DFT results

With r2SCAN+rVV10 shifted to the HSE06 gap, we obtain for C24H18N4O6PdS2 in P-1 a refractive index at 589 nm at 25° to the c axis of 1.72, a refractive index at 589 nm in a direction 43° from the b axis of 1.82 and a refractive index at 589 nm for light polarized at 18° to a of 1.94. With r2SCAN+rVV10 shifted to the HSE06 gap, we obtain for AgHgNpCl6 in P312, trigonal a n_o(589 nm) of 2.47 and a refractive index n in the crystallographic c direction at λ = 589 nm of 2.74. With r2SCAN+U shifted to the HSE06 gap, we obtain for PuVO3 in P-1, triclinic a principal refractive index at 589 nm approximately along b* of 2.44, a refractive index at 589 nm for light polarized at 25° to a of 2.57 and a refractive index at 589 nm at 25° to the c axis of 2.89. With r2SCAN shifted to the HSE06 gap+SOC, we obtain for RbPaBi2 in R-3m, rhombohedral a n_o(589 nm) of 3.62 and a refractive index n in the crystallographic c direction at λ = 589 nm of 3.19. With r2SCAN+rVV10 shifted to the HSE06 gap, we obtain for K2NaOCl in Amm2, orthorhombic a refractive index along the a axis at 589 nm of 1.64, a refractive index at 589 nm for light polarized along b of 1.65 and a refractive index n in the crystallographic c direction at λ = 589 nm of 1.65. With r2SCAN shifted to the HSE06 gap, we obtain for K3BeH5 in I4/mcm, tetragonal a n_o(589 nm) of 1.64 and a refractive index n in the crystallographic c direction at λ = 589 nm of 1.65. Calculations on C3H5KN4O3S in P21/c, monoclinic with r2SCAN+rVV10 shifted to the HSE06 gap yield a refractive index at 589 nm for light polarized at 20° to a of 1.55, a refractive index at 589 nm for light polarized along b of 1.65 and a refractive index at 589 nm at 39° to the c axis of 1.67. With r2SCAN+U shifted to the HSE06 gap, we obtain for Bi2FeTiO6 in P1 a n(589 nm, E ⊥ ab) of 2.54, a refractive index at 589 nm in a direction 4° from the b axis of 2.65 and a refractive index at 589 nm for light polarized at 24° to a of 2.67. With r2SCAN shifted to the HSE06 gap, we obtain for Ba2CaOsN4 in Pmmn, orthorhombic a refractive index along the a axis at 589 nm of 1.54, a refractive index at 589 nm for light polarized along b of 2.42 and a refractive index n in the crystallographic c direction at λ = 589 nm of 3.15. Calculations on FrLiZnTe2 in I-4m2 with r2SCAN shifted to the HSE06 gap+SOC yield a n_o(589 nm) of 2.71 and a refractive index n in the crystallographic c direction at λ = 589 nm of 2.62. With r2SCAN+rVV10 shifted to the HSE06 gap, we obtain for Cs3Rb2H5 in C2/m, monoclinic a refractive index at 589 nm for light polarized along b of 1.74, a refractive index at 589 nm at 61° to the c axis of 1.75 and a refractive index at 589 nm for light polarized at 25° to a of 1.77. Calculations on RbCdVCl6 in C2 with r2SCAN+U+rVV10 shifted to the HSE06 gap yield a refractive index at 589 nm at 11° to the c axis of 1.73, a refractive index at 589 nm for light polarized at 12° to a of 1.75 and a refractive index at 589 nm for light polarized along b of 1.76. With r2SCAN+rVV10 shifted to the HSE06 gap, we obtain for C14H10N2O2 in P-1, triclinic a refractive index at 589 nm for light polarized at 37° to a of 1.60, a refractive index at 589 nm in a direction 10° from the b axis of 1.98 and a refractive index at 589 nm for light polarized at 54° to a of 3.07. Calculations on Rb4KBr5 in Immm, orthorhombic with r2SCAN+rVV10 shifted to the HSE06 gap yield a refractive index along the a axis at 589 nm of 1.62, a refractive index at 589 nm for light polarized along b of 1.62 and a refractive index n in the crystallographic c direction at λ = 589 nm of 1.63. Calculations on FrTi2Br7 in P21/m, monoclinic with r2SCAN+U+rVV10 shifted to the HSE06 gap yield a refractive index at 589 nm for light polarized at 29° to a of 1.97, a refractive index at 589 nm at 31° to the c axis of 2.11 and a refractive index at 589 nm for light polarized along b of 2.11. Calculations on Rb2MgSe2 in Ibam, orthorhombic with r2SCAN+rVV10 shifted to the HSE06 gap yield a refractive index along the a axis at 589 nm of 2.00, a refractive index at 589 nm for light polarized along b of 1.99 and a refractive index n in the crystallographic c direction at λ = 589 nm of 2.02. Calculations on TlBa3RhO6 in R-3c, rhombohedral with r2SCAN shifted to the HSE06 gap yield a n_o(589 nm) of 2.26 and a refractive index n in the crystallographic c direction at λ = 589 nm of 2.87. With r2SCAN shifted to the HSE06 gap, we obtain for Li2NH in Pnma a refractive index along the a axis at 589 nm of 1.90, a refractive index at 589 nm for light polarized along b of 1.83 and a refractive index n in the crystallographic c direction at λ = 589 nm of 1.87. With r2SCAN+rVV10 shifted to the HSE06 gap, we obtain for PbBi4S7 in Cm, monoclinic a refractive index at 589 nm at 26° to the c axis of 3.98, a refractive index at 589 nm for light polarized at 11° to a of 4.52 and a refractive index at 589 nm for light polarized along b of 4.92. With r2SCAN+rVV10 shifted to the HSE06 gap, we obtain for RbSbCl6 in C2/c a refractive index at 589 nm for light polarized along b of 1.87, a refractive index n for 589 nm light polarised almost normal to the a–b plane of 1.88 and a refractive index at 589 nm for light polarized at 4° to a of 1.89. Calculations on CsInP2S7 in C2, monoclinic with r2SCAN+rVV10 shifted to the HSE06 gap yield a n(589 nm, E ⊥ ab) of 2.25, a refractive index at 589 nm for light polarized along b of 2.33 and a refractive index along the a axis at 589 nm of 2.37. Calculations on KAlTi2O6 in C2/c, monoclinic with r2SCAN shifted to the HSE06 gap yield a refractive index at 589 nm at 33° to the c axis of 1.81, a refractive index at 589 nm for light polarized along b of 1.86 and a refractive index at 589 nm for light polarized at 55° to a of 1.88. With r2SCAN shifted to the HSE06 gap, we obtain for Sm2Mo3O12 (samarium(III) molybdate) in C2/c, monoclinic a refractive index at 589 nm for light polarized along b of 2.10, a refractive index at 589 nm at 22° to the c axis of 2.16 and a refractive index at 589 nm for light polarized at 41° to a of 2.19. With r2SCAN+rVV10 shifted to the HSE06 gap, we obtain for C21H28N2O6 in P1, triclinic a refractive index at 589 nm for light polarized at 50° to a of 1.61, a refractive index at 589 nm in a direction 36° from the b axis of 1.71 and a refractive index at 589 nm at 33° to the c axis of 1.93. With r2SCAN shifted to the HSE06 gap, we obtain for TlInO2 in R-3m, rhombohedral a n_o(589 nm) of 2.93 and a refractive index n in the crystallographic c direction at λ = 589 nm of 3.15. With r2SCAN shifted to the HSE06 gap, we obtain for Au2Ga2SeS3 in C2 a refractive index at 589 nm for light polarized at 7° to a of 2.67, a refractive index at 589 nm for light polarized along b of 2.86 and a refractive index n for 589 nm light polarised almost normal to the a–b plane of 3.19. With r2SCAN+U+rVV10 shifted to the HSE06 gap, we obtain for Rb2CoCl5 in P2/m, monoclinic a refractive index along the a axis at 589 nm of 1.78, a refractive index n in the crystallographic c direction at λ = 589 nm of 2.54 and a refractive index at 589 nm for light polarized along b of 2.57. With r2SCAN+rVV10 shifted to the HSE06 gap, we obtain for TlF4 in C2/m a refractive index at 589 nm at 36° to the c axis of 1.55, a refractive index at 589 nm for light polarized along b of 1.56 and a refractive index at 589 nm for light polarized at 22° to a of 1.70. Calculations on C10H12O4S in P21, monoclinic with r2SCAN+rVV10 shifted to the HSE06 gap yield a refractive index at 589 nm at 34° to the c axis of 1.64, a refractive index at 589 nm for light polarized along b of 1.74 and a refractive index at 589 nm for light polarized at 56° to a of 1.79. Calculations on BaCu2SiSeS3 in P1, triclinic with r2SCAN shifted to the HSE06 gap yield a refractive index at 589 nm at 28° to the c axis of 2.33, a refractive index at 589 nm for light polarized at 13° to a of 2.53 and a refractive index at 589 nm in a direction 41° from the b axis of 2.56. Calculations on YInMo2O8 in P-3m1, trigonal with r2SCAN+U shifted to the HSE06 gap yield a n_o(589 nm) of 1.99 and a refractive index n in the crystallographic c direction at λ = 589 nm of 2.01. Calculations on CsLiZn2Cl6 in C2/c, monoclinic with r2SCAN+rVV10 shifted to the HSE06 gap yield a refractive index at 589 nm for light polarized along b of 1.69, a refractive index at 589 nm at 7° to the c axis of 1.71 and a refractive index at 589 nm for light polarized almost perpendicular to the bc plane of 1.72.